Calculated properties

Cd(0001) on a ZrW2(111) substrate, coincidence cell 2; r2SCAN+rVV10; work per unit area to separate the interface into two free surfaces: 3.12 J/m²; shortest interatomic distance across the interface: 2.83 Å; work function difference (Cd minus ZrW2): -1.20 eV
ZnO/Mg0.25Cd0.125Zn0.625O on GaN(10−10); HSE06 with spin–orbit coupling; conduction-band edge of Mg0.25Cd0.125Zn0.625O above that of ZnO: 0.00405 eV; calculated bandgap of ZnO: 2.47 eV; calculated bandgap of Mg0.25Cd0.125Zn0.625O: 2.71 eV
Cmcm CrB(021) on P63/mmc BaNiO3(10-10); r2SCAN+rVV10; shortest interatomic distance across the interface: 1.67 Å; potential step due to the interface dipole: 2.35 eV
Co2FeSn3 (Pmma); r2SCAN; volumetric mass density: 8.37 g/cm3; energy relative to competing phases: 141 meV per atom; crystal binding energy relative to isolated atoms: 3.92 eV per atom; D(EF): 0.53 per eV per atom
YFeO3(100) covered by YScO3(100); r2SCAN+rVV10 with HSE06 band edges; valence-band edge of YScO3 above that of YFeO3: -0.662 eV; conduction-band edge of YScO3 above that of YFeO3: 2.01 eV
junction between AlAs and GaAs1−xSbx (x = 0.125) on a (001) GaAs substrate; HSE06 with spin–orbit coupling; conduction-band edge of GaAs0.875Sb0.125 above that of AlAs: -0.113 eV; valence-band edge of AlAs above that of GaAs0.875Sb0.125: -0.802 eV; calculated bandgap of AlAs: 1.97 eV; calculated bandgap of GaAs0.875Sb0.125: 1.06 eV
Ni3Sn4(100) on an As(0001) substrate, coincidence cell 2; r2SCAN+rVV10; work per unit area to separate the interface into two free surfaces: 1.50 J/m²; shortest interatomic distance across the interface: 2.29 Å; work function difference (Ni3Sn4 minus As): -0.173 eV
vertical SnSe2/MoSe2 heterostructure of monolayers; r2SCAN+rVV10 with HSE06 band edges; conduction-band edge of SnSe2 above that of MoSe2: -1.21 eV